{"compound": "AlGaN3Y", "space_group": "Imm2", "system": "at the lattice parameters of InGaAlN3", "method": "DFT-PBEsol", "m_e* [m_0]": 0.42}
{"compound": "clinopyroxene CaMgO6Si2", "system": "(001) in-plane biaxial strain of +2%", "method": "DFT-r2SCAN", "m_e* [m_0]": 0.45}